Calculated properties

Crystal; Symmetry; System; Method; Remark; Result
thermal ALD of Cu on Cu(111) from Cu(P(CH3)3)Cp, then O2, then NH3; -; doses: 10 Pa for 2 s then 100 Pa for 10 s then 100 Pa for 10 s, with 5 s purges; a mean-field microkinetic model on rev-vdW-DF2 (worse than guessing on published processes); "this model missed its lab check; the precursor already loosens a ligand as it lands; the model has no sink for the precursor's carbon, so any that stays limits growth; saturation is unsure, as dense layers rebuild the surface; no growth of Cu, with solid C favoured; that may be false, as this functional puts deposition too far uphill"; "net number of Cu atoms deposited per unit area per cycle at 100 °C 0.014 atoms/nm²; net number of Cu atoms deposited per unit area per cycle at 300 °C 0.039 atoms/nm²"
tantalum hemicarbide; P-3m1; vacancy-mediated migration of Au, substitutional on the Ta site, paired with V_Ta; RPBE on r²SCAN geometries; the same calculation in r2SCAN missed its lab check; activation energy for diffusion with a frozen-in vacancy concentration 2.08 eV